r²SCAN gives an O atom (bonded to 2 Ga and 1 Zn; 2.50 Å from the defect) at interstitial H (charge +1; as a hydroxyl; nearest metals In at 2.6 Å, Zn at 2.7 Å, Zn at 2.7 Å, Zn at 2.7 Å and Ga at 3.3 Å) in low-density amorphous InGaZnO$_4$ (5.24 g/cm³) (remark: such values missed their lab check; a learned potential made the glass) a quadrupole coupling C_Q of ¹⁷O of 4.61 MHz and a field-gradient asymmetry η of 0.63.